Computed values

r2SCAN run on ZrIrGe (P-62m) finished: V/N = 17.2 Å³/atom